| crystal | symmetry | functional | remark | mixing energy relative to MoRh6Ga and MoCo6Ga in the P4/mmm structure [meV per atom] |
|---|---|---|---|---|
| MoCo5RhGa | Pmmm | r2SCAN meta-GGA | doubtful: the cells may be in different spin or electronic states, so their differences needn't come from the stated change | -32.51 |